DFT results

When tantalum niobium tungsten carbide (TaNb₂W₃C₃) (P3m1) is calculated with MGGAC, the density of states within about 0.2 eV of the Fermi level is 0.338 states/eV per atom.